Crystal, Symmetry, Method, Remark, Hole conductivity effective mass (directional harmonic mean) [m₀]
Al2B3P4As, R3m, GGA-PBEsol, doubtful: the gap is so narrow that the bands may be inverted, 0.398